clean Ru(0001), band of the antisymmetric Ru-N stretch of NH bonded to N and two Ru (mixed with the skeletal bend at NH bonded to N and two Ru; one mode per cell) at the reacting site after the step N2H4 → NHNH2* + H* (N2H4 dissociates at a bond to H), 1.0 nm² per periodic cell / r²SCAN+rVV10 (remark: such values missed their lab check in r2SCAN+rVV10; the product may have lower forms) / harmonic frequency: 358 1/cm / harmonic frequency with H replaced by D: 322 1/cm
alpha-quartz SiO2 (P3221), Zr on Si's site next to interstitial Li, charge +1, atom: Li with 4 O at 1.97 to 1.99 Å and 1 Si at 2.59 Å, part of the defect / HSE06 ΔSCF on r²SCAN geometries (remark: such values missed their lab check, which had only other elements) / Li 1s BE shift referenced to the Li_i defect with charge +1: -0.29 eV
low-density a-InGaZnO4 (ρ = 4.75 g/cm³), O atom (of a hydroxyl; neighbours Zn at 2.09 Å (which has 4 O), Zn at 2.11 Å (4 O), In at 2.26 Å (6 O); H at 0.975 Å; 0.98 Å from the defect) at interstitial H (charge +1; as a hydroxyl; nearest metals Zn at 2.4 Å, In at 2.5 Å, Zn at 2.6 Å, Ga at 3.3 Å and Ga at 3.7 Å) / r²SCAN with half a core hole (remark: such values missed their lab check; a learned potential made the glass) / shift in the O K-edge absorption threshold with respect to the same atom without the defect: 2.44 eV / shift of the intensity-weighted mean energy of the O K-edge absorption vs. the same atom with the defect absent: 1.16 eV
stack of α-In2Se3-type In2S3 (fourfold side down), α-In2Se3-type In2S3 (fourfold side up) and α-In2Se3-type In2S3 (fourfold side up) (bottom to top) in AbBcA BaCcB CbAaC stacking, site order: bottom to top, uppercase = anion / r²SCAN+rVV10 (remark: not checked against measurements; rough, as the gap is nearly or fully closed) / electrostatic potential offset of layer 2 relative to layer 1 (averaged over each layer's atoms, layers labelled from the bottom): -37.0 mV / interlayer electron transfer from layer 1 up to layer 2: 0.71 ×10¹² cm⁻² / electrostatic potential offset of layer 3 relative to layer 2 (averaged over each layer's atoms, layers labelled from the bottom): 1492.3 mV / interlayer electron transfer from layer 2 up to layer 3: 3.51 ×10¹² cm⁻²
water attack facilitated by H2SO4(aq) on the SiN_x model cluster Si(NH2)3-NH2 with rupture of the Si–N bond, associative reaction path, 1 M etchant as a preformed complex, 3 added explicit waters / PBE0-D3(BJ)/SMD//B3LYP-D4 (remark: this method missed its lab check) / ΔG of the reactant complex vs. separated reactants (25 °C): -52.3 kJ mol⁻¹ / free energy of the Si–O bond-forming transition state TS1 relative to the isolated reactants at 25 °C: -37.3 kJ mol⁻¹ / G(first intermediate, adduct) − G(separated reactants) at 25 °C: -74.7 kJ mol⁻¹ / ΔG of the second intermediate vs. separated reactants (adduct, 25 °C): -104.0 kJ mol⁻¹ / relative free energy of TS3 (2 H transfers, 25 °C, isolated reactants = 0): -100.4 kJ mol⁻¹ / ΔG(separated reactants → adduct IM3) at 25 °C: -123.4 kJ mol⁻¹
the gas-phase dissociative ionization e⁻ + GeMe4 → GeMe3⁺ + CH3 + 2 e⁻ / B2GP-PLYP-D3(BJ)//ωB97X-D3(BJ) (remark: not checked against measurements) / thermochemical onset at 0 K: 9.65 eV
amorphous oxide of In and Zn in the atomic ratio 1:1, Zn atom (bonded to 4 O; 3.00 Å from the defect) at interstitial H (charge -1; as H on metal; nearest metals Zn at 1.8 Å, In at 1.9 Å, Zn at 2.0 Å, Zn at 3.0 Å and In at 3.1 Å) / LAK on r²SCAN geometries (remark: such values missed their lab check; a learned potential made the glass; it may ionize in a larger cell; usually not the lowest form at this charge) / nuclear quadrupole coupling constant C_Q of ⁶⁷Zn: -18.3 MHz
amorphous HfO2 on amorphous SiO2, Hf atom (bonded to 6 O at 1.92 to 2.63 Å; 1.7 Å into the amorphous HfO2 from the interface) in a stack / r²SCAN ΔSCF on HSE06 geometries (remark: atoms' shifts narrowly missed their lab check; one small model of the interface; the frozen core made Hf's shifts 21% too large in test molecules) / core-level shift (CLS) of Hf 4f from its mean binding energy at interior sites of the amorphous HfO2: 0.17 eV
C2H2 adsorbed on HfN(100) exposing both Hf and N atoms / rev-vdW-DF2 (remark: the program warned about an electronic state) / shortest interfacial C–Hf bond, adsorbate C to surface Hf: 2.28 Å / d(C–H) in the adsorbate: 1.11 Å / length of the C–C bond in the adsorbed state: 1.37 Å
gas-phase reaction SiBr4 + CH3OH → SiBr3OCH3 + HBr / ωB97X-D3(BJ) / entropy change of the reaction at 298 K and 1 bar: 1.2 J/(mol K) / ΣZPE(products) − ΣZPE(reactants): -8.9 kJ mol⁻¹
amorphous In-Ga-Zn oxide (In:Ga:Zn = 1:3:2), O atom (bonded to 2 Ga and 1 Zn; 3.06 Å from the defect) at interstitial H (charge +1; as a hydroxyl; nearest metals Ga at 2.3 Å, Zn at 2.4 Å, Ga at 3.3 Å, Zn at 3.3 Å and Zn at 3.4 Å) / r2SCAN (remark: such values missed their lab check; a learned potential made the glass) / ¹⁷O quadrupolar coupling constant C_Q: 5.86 MHz / ηQ: 0.64
amorphous Ga-Zn oxide (Ga:Zn = 5:1), O atom (bonded to 3 Ga; 2.50 Å from the defect) at an O vacancy holding two H (charge 0; as two H on metals; the missing O was bonded to 3 Ga; nearest metals Ga at 1.6 Å, Ga at 2.0 Å, Ga at 2.1 Å, Ga at 3.5 Å and Ga at 3.5 Å) / r2SCAN (remark: such values missed their lab check; a learned potential made the glass) / ¹⁷O quadrupolar coupling constant C_Q: 5.52 MHz / ηQ: 0.17
non-crystalline In–Ga–Zn oxide with [In]:[Ga]:[Zn] = 2:1:1, Ga atom (bonded to 5 O; 2.51 Å from the defect) at an O vacancy holding one H (charge +1; as H on metal; the missing O was bonded to 1 In, 1 Ga and 1 Zn; nearest metals Zn at 1.7 Å, In at 2.1 Å, Ga at 2.5 Å, Ga at 3.0 Å and Zn at 3.6 Å) / LAK on r²SCAN geometries (remark: such values missed their lab check; a learned potential made the glass; includes a lasting rearrangement of the glass) / ⁷¹Ga NMR quadrupolar coupling parameter C_Q: 11.9 MHz
gaseous P(OMe)2, name: dimethoxophosphorus / ωB97M-V without VV10//ωB97X-D3(BJ) (remark: not checked against measurements) / α_iso (static, electronic): 9.11 Å3
hydroxylated m-HfO2(-111) with 2.3 terminal and 2.3 bridging OH groups per nm², band of the bend of OH bonded to two Hf (the 2nd highest in wavenumber of 5 such; 2 modes per cell) at the reacting site after the step O-H* + HfI4 → O-HfI3* + HI, 1.3 nm² per periodic cell / rev-vdW-DF2 (remark: not checked against measurements; the product may have lower forms) / IR intensity per cell with the field normal to the surface: 36 km/mol
I atom transfer from adsorbed TaI4 to the Al-terminated Al3Ta(110) surface, leaving TaI3* / harmonic transition-state theory on rev-vdW-DF2 (remark: this method missed its lab check on barriers) / lg(k_fwd/s⁻¹) at 200 °C: 10.9 / lg(k_fwd/s⁻¹) at 300 °C: 11.1 / lg(k_fwd/s⁻¹) at 400 °C: 11.3 / log10 of the reverse rate constant in s⁻¹ at 300 °C, per site at unit coverages: 6.8